[CCSD(T)//PBE0-D3(BJ)] gas-phase reaction ZrH4 → ZrH3 + H (remark: not checked against measurements): bond dissociation enthalpy at 298 K = 306.7 kJ/mol
[ωB97M-V//PBE0-D3(BJ)] gas-phase reaction TaCl5(C2H4) → TaCl5 + C2H4 (remark: not checked against measurements): bond dissociation enthalpy at 298 K = 28.1 kJ/mol, Gibbs energy of reaction at 298 K and 1 bar = -15 kJ/mol, Gibbs energy of reaction at 500 K and 1 bar = -44 kJ/mol, Gibbs energy of reaction at 700 K and 1 bar = -71 kJ/mol
[r²SCAN-D4//PBE0-D3(BJ)] gas-phase reaction Zn(C5Me5)2 → Zn(C5Me5) + C5Me5 (remark: not checked against measurements): bond dissociation enthalpy at 298 K = 211.2 kJ/mol
[ωB97M-V//PBE0-D3(BJ)] gas-phase reaction Cr(dmap)3 → Cr(dmap)2 + dmap, dmap: 1-dimethylamino-2-propoxo (remark: not checked against measurements): bond dissociation enthalpy at 298 K = 288.9 kJ/mol, Gibbs energy of reaction at 298 K and 1 bar = 214 kJ/mol, Gibbs energy of reaction at 500 K and 1 bar = 164 kJ/mol, Gibbs energy of reaction at 700 K and 1 bar = 114 kJ/mol
[PBE0-D3(BJ)] gas-phase reaction ZnEt2(OH2) → ZnEt2 + H2O (remark: not checked against measurements): bond dissociation enthalpy at 298 K = 19.6 kJ/mol, reaction entropy at 298 K and 1 bar = 135 J/(mol K)
[CCSD(T)//PBE0-D3(BJ)] gas-phase reaction IrCp(CO)(PF3) → IrCp(CO) + PF3 (remark: not checked against measurements; a ground state's spin is unsure): bond dissociation enthalpy at 298 K = 296.6 kJ/mol
[ωB97M-V//PBE0-D3(BJ)] the gas-phase reaction InMe2(NHtBu) → InMe2 + NHtBu (remark: not checked against measurements): bond dissociation enthalpy at 298 K = 297.1 kJ/mol, Gibbs energy of reaction at 298 K and 1 bar = 240 kJ/mol, Gibbs energy of reaction at 500 K and 1 bar = 199 kJ/mol, Gibbs energy of reaction at 700 K and 1 bar = 158 kJ/mol
[ωB97M(2)//PBE0-D3(BJ)] gas-phase reaction WF5(OtBu) → WF5 + OtBu (remark: not checked against measurements): bond dissociation enthalpy at 298 K = 405.9 kJ/mol
[PBE0-D3(BJ)] the gas-phase reaction CrO2H2 → CrO2H + H (remark: not checked against measurements): bond dissociation enthalpy at 298 K = 199.1 kJ/mol, reaction entropy at 298 K and 1 bar = 124 J/(mol K)
[PBE0-D3(BJ)] gas-phase reaction ZrCl3(OAc) → ZrCl3 + OAc (remark: not checked against measurements): bond dissociation enthalpy at 298 K = 494.7 kJ/mol, reaction entropy at 298 K and 1 bar = 174 J/(mol K)
[PBE0-D3(BJ)] the gas-phase reaction BCl2Br → BCl2 + Br (remark: not checked against measurements): bond dissociation enthalpy at 298 K = 410.1 kJ/mol, reaction entropy at 298 K and 1 bar = 135 J/(mol K)
[CCSD(T)//PBE0-D3(BJ)] gas-phase reaction Pt(C5Me5)Me3 → PtMe3 + C5Me5 (remark: not checked against measurements): bond dissociation enthalpy at 298 K = 334.6 kJ/mol
[PBE0-D3(BJ)] gas-phase reaction SiI3 → SiI2 + I: bond dissociation enthalpy at 298 K = 168.2 kJ/mol, reaction entropy at 298 K and 1 bar = 126 J/(mol K)
[r²SCAN-D4//PBE0-D3(BJ)] the gas-phase reaction Ni(CO)3(CNMe) → Ni(CO)3 + CNMe, CNMe: methyl isocyanide (remark: this method missed its lab check): bond dissociation enthalpy at 298 K = 147.2 kJ/mol
[ωB97M(2)//PBE0-D3(BJ)] the gas-phase reaction TiCp2Me2 → TiCp2Me + Me: bond dissociation enthalpy at 298 K = 189.9 kJ/mol
[ωB97M-V//PBE0-D3(BJ)] gas-phase reaction ZrI2 → ZrI + I (remark: not checked against measurements; a ground state's spin is unsure; spin-orbit coupling is treated only roughly): bond dissociation enthalpy at 298 K = 363.6 kJ/mol, Gibbs energy of reaction at 298 K and 1 bar = 332 kJ/mol, Gibbs energy of reaction at 500 K and 1 bar = 308 kJ/mol, Gibbs energy of reaction at 700 K and 1 bar = 284 kJ/mol
[CCSD(T)//PBE0-D3(BJ)] gas-phase reaction LaCp2(NEt2) → LaCp2 + NEt2 (remark: not checked against measurements; a large T1 diagnostic): bond dissociation enthalpy at 298 K = 352.2 kJ/mol
[PBE0-D3(BJ)] gas-phase reaction ZnCl(OiPr) → ZnCl + OiPr (remark: not checked against measurements): bond dissociation enthalpy at 298 K = 332.5 kJ/mol, reaction entropy at 298 K and 1 bar = 164 J/(mol K)
[CCSD(T)//PBE0-D3(BJ)] gas-phase reaction Ru(allyl)2(CO)2 → Ru(allyl)2(CO) + CO: bond dissociation enthalpy at 298 K = 154.4 kJ/mol
[ωB97M-V//PBE0-D3(BJ)] gas-phase reaction YCl2(NMe2) → YCl2 + NMe2 (remark: not checked against measurements): bond dissociation enthalpy at 298 K = 369.8 kJ/mol, Gibbs energy of reaction at 298 K and 1 bar = 317 kJ/mol, Gibbs energy of reaction at 500 K and 1 bar = 279 kJ/mol, Gibbs energy of reaction at 700 K and 1 bar = 241 kJ/mol
[PBE0-D3(BJ)] gas-phase reaction ScCp2(iBu) → ScCp2 + iBu (remark: not checked against measurements): bond dissociation enthalpy at 298 K = 239.3 kJ/mol, reaction entropy at 298 K and 1 bar = 230 J/(mol K)
[ωB97M(2)//PBE0-D3(BJ)] gas-phase reaction SbI → Sb + I: bond dissociation enthalpy at 298 K = 199.4 kJ/mol
[ωB97M-V//PBE0-D3(BJ)] the gas-phase reaction CuCp(C2H4) → CuCp + C2H4 (remark: this method missed its lab check; unsure, as CCSD(T) disagrees): bond dissociation enthalpy at 298 K = 159.8 kJ/mol, Gibbs energy of reaction at 298 K and 1 bar = 120 kJ/mol, Gibbs energy of reaction at 500 K and 1 bar = 91 kJ/mol, Gibbs energy of reaction at 700 K and 1 bar = 63 kJ/mol
[CCSD(T)//PBE0-D3(BJ)] gas-phase reaction GaMe2(NHEt) → GaMe2 + NHEt (remark: not checked against measurements): bond dissociation enthalpy at 298 K = 371.3 kJ/mol
[ωB97M(2)//PBE0-D3(BJ)] the gas-phase reaction AsH2I → AsH2 + I: bond dissociation enthalpy at 298 K = 201.6 kJ/mol
[r²SCAN-D4//PBE0-D3(BJ)] gas-phase reaction Zn(iPr-fmd)2 → Zn(iPr-fmd) + iPr-fmd, iPr-fmd: N,N'-diisopropylformamidinato (remark: not checked against measurements): bond dissociation enthalpy at 298 K = 348.8 kJ/mol
[CCSD(T)//PBE0-D3(BJ)] the gas-phase reaction Ru(EtCp)Et(CO)2 → Ru(EtCp)(CO)2 + Et (remark: not checked against measurements): bond dissociation enthalpy at 298 K = 231.4 kJ/mol
[ωB97M-V//PBE0-D3(BJ)] gas-phase reaction W(NtBu)2Br2 → W(NtBu)2Br + Br: bond dissociation enthalpy at 298 K = 363.7 kJ/mol, Gibbs energy of reaction at 298 K and 1 bar = 316 kJ/mol, Gibbs energy of reaction at 500 K and 1 bar = 283 kJ/mol, Gibbs energy of reaction at 700 K and 1 bar = 249 kJ/mol
[r²SCAN-D4//PBE0-D3(BJ)] the gas-phase reaction Sc(iBu)3 → Sc(iBu)2 + iBu (remark: not checked against measurements): bond dissociation enthalpy at 298 K = 279.3 kJ/mol
[ωB97M-V//PBE0-D3(BJ)] gas-phase reaction Si(CH2tBu)(NMe2)3 → Si(NMe2)3 + CH2tBu: bond dissociation enthalpy at 298 K = 381.2 kJ/mol, Gibbs energy of reaction at 298 K and 1 bar = 310 kJ/mol, Gibbs energy of reaction at 500 K and 1 bar = 262 kJ/mol, Gibbs energy of reaction at 700 K and 1 bar = 214 kJ/mol
[r²SCAN-D4//PBE0-D3(BJ)] gas-phase reaction NHBr2 → NHBr + Br (remark: not checked against measurements): bond dissociation enthalpy at 298 K = 151.7 kJ/mol
[r²SCAN-D4//PBE0-D3(BJ)] gas-phase reaction HfMeCl3 → HfCl3 + Me (remark: not checked against measurements): bond dissociation enthalpy at 298 K = 307.0 kJ/mol